| crystal | space group | theory | result |
|---|---|---|---|
| Mg2TeSe | I-42d | r²SCAN | powder d 5.23 pm/V; largest d with pump and harmonic polarised alike 7.14 pm/V; Miller ratio 0.106 pm/V |
| Cd4Se3S | Pmn21 | r²SCAN | powder d 13.1 pm/V; largest d with pump and harmonic polarised alike 25.0 pm/V; Miller ratio 0.098 pm/V |
| Pb3Zr2TiO9 (lead zirconium titanium oxide) | Cm, monoclinic | r²SCAN | powder d 7.27 pm/V; largest d with pump and harmonic polarised alike 10.6 pm/V; Miller ratio 0.069 pm/V |
| cesium tellurite | P321, trigonal | r²SCAN | powder d 1.12 pm/V; largest d with pump and harmonic polarised alike 1.63 pm/V; Miller ratio 0.169 pm/V |
| Wadsley–Roth Nb9VO25 | - | r²SCAN | powder d 1.15 pm/V; largest d with pump and harmonic polarised alike 1.58 pm/V; Miller ratio 0.015 pm/V |
| Cu2AuPS4 | I-42m | r²SCAN | powder d 28.4 pm/V; largest d with pump and harmonic polarised alike 38.7 pm/V; Miller ratio 0.043 pm/V |
| Sr2ScGaS5 (strontium scandium gallium sulfide) | Cmc21, orthorhombic | r²SCAN | powder d 5.31 pm/V; largest d with pump and harmonic polarised alike 7.93 pm/V; Miller ratio 0.064 pm/V |
| cesium 5-azidotetrazolate | P212121, orthorhombic | r²SCAN | powder d 0.64 pm/V; largest d with pump and harmonic polarised alike 0.88 pm/V; Miller ratio 0.170 pm/V |
| Mg2SiO4 | Cmc21 | r²SCAN | powder d 0.17 pm/V; largest d with pump and harmonic polarised alike 0.27 pm/V; Miller ratio 0.019 pm/V |
| lithium sodium tetraborate | Fdd2, orthorhombic | r²SCAN | powder d 0.19 pm/V; largest d with pump and harmonic polarised alike 0.35 pm/V; Miller ratio 0.057 pm/V |
| Cu2SiSe2S | Cmc21, orthorhombic | r²SCAN | powder d 24.5 pm/V; largest d with pump and harmonic polarised alike 30.9 pm/V; Miller ratio 0.048 pm/V |
| germanium dioxide | I-4m2, tetragonal | r²SCAN | powder d 1.54 pm/V; largest d with pump and harmonic polarised alike 2.10 pm/V; Miller ratio 0.457 pm/V |
| AsP2O7 | P1, triclinic | r²SCAN | powder d 3.59 pm/V; largest d with pump and harmonic polarised alike 7.65 pm/V; Miller ratio 0.454 pm/V |
| Bi6TiO8(PO4)2 | C2, monoclinic | r²SCAN | powder d 1.66 pm/V; largest d with pump and harmonic polarised alike 2.70 pm/V; Miller ratio 0.027 pm/V |
| Mg2InPN4 | Pmn21 | r²SCAN | powder d 2.27 pm/V; largest d with pump and harmonic polarised alike 3.36 pm/V; Miller ratio 0.045 pm/V |
| Zn2SnSe4 (zinc tin selenide) | I-42m, tetragonal | r²SCAN | powder d 43.9 pm/V; largest d with pump and harmonic polarised alike 60.0 pm/V; Miller ratio 0.190 pm/V |
| 4H-silicon carbide | - | r²SCAN | powder d 5.79 pm/V; largest d with pump and harmonic polarised alike 8.91 pm/V; Miller ratio 0.033 pm/V |
| AgCu2NbSe4 (silver copper niobium selenide) | P-42m, tetragonal | r²SCAN | powder d 6.73 pm/V; largest d with pump and harmonic polarised alike 9.19 pm/V; Miller ratio 0.039 pm/V |
| LaCu2AlS4 (lanthanum copper aluminum sulfide) | I222, orthorhombic | r²SCAN | powder d 11.6 pm/V; largest d with pump and harmonic polarised alike 15.9 pm/V; Miller ratio 0.035 pm/V |
| tin diselenide | I-42d, tetragonal | r²SCAN | powder d 60.9 pm/V; largest d with pump and harmonic polarised alike 83.1 pm/V; Miller ratio 0.286 pm/V |
| SrO3 (strontium oxide) | Aea2, orthorhombic | r²SCAN | powder d 1.62 pm/V; largest d with pump and harmonic polarised alike 3.45 pm/V; Miller ratio 0.253 pm/V |
| HfNiGe (hafnium nickel germanide) | F-43m, cubic | r²SCAN | powder d 122 pm/V; largest d with pump and harmonic polarised alike 167 pm/V; refractive index 4.202; Miller ratio 0.026 pm/V |
| Ca2MgSbAs | Cmc21, orthorhombic | r²SCAN | powder d 7.59 pm/V; largest d with pump and harmonic polarised alike 12.1 pm/V; Miller ratio 0.019 pm/V |
| thallium nitrite | P3121, trigonal | r²SCAN | powder d 0.86 pm/V; largest d with pump and harmonic polarised alike 1.25 pm/V; Miller ratio 0.029 pm/V |